Computed values

We ran HSE06 (relaxed in HSE06) on interstitial hydrogen in amorphous indium tin zinc oxide (In:Sn:Zn = 4:1:1) (Fermi level at the conduction band edge, relative to ½H2) (remark: a learned potential made the glass; not checked against measurements) and found that its sample-to-sample standard deviation of the lowest-energy-site formation energy, charge state +1 is 0.13 eV and its standard deviation across samples of the formation energy at the most stable site in charge state -1 (hydride only for charge -1) is 0.19 eV. We ran DFT (r2SCAN) on V_O in amorphous Ga-Zn-O (Ga:Zn = 5:1 at. ratio) (Fermi level at the conduction band edge, relative to ½O2) (remark: a learned potential made the glass; not checked against measurements) and found that its sample-to-sample standard deviation of the lowest-energy-site formation energy, charge state +2 is 0.20 eV.